Interstitial Rh in 4H-SiC (P63mc) (4H polytype, charge -1) was studied in r2SCAN meta-GGA (remark: such values missed their lab check; the frozen core may make Si's shifts 10 to 20% too large), where its initial-state ΔEB(Si 2p) w.r.t. perfect crystal (avg. of 4 atoms at r = 2.3 Å from defect center, lower-valued of 2 site types at this r) equals -0.30 eV, its average initial-state Si 2p core-level shift (CLS, binding-energy scale) from pristine bulk for 2 atoms in the shell 2.3 Å from the defect center, higher in value of the shell's 2 environments equals -0.27 eV, its initial-state Si 2p core-level binding-energy shift relative to the perfect crystal, averaged over 3 atoms 3.8 Å from the defect center equals -0.68 eV and its Si 2p XPS binding energy shift from the pristine host (initial-state approximation, one atom 3.9 Å away from the defect center) equals -0.62 eV.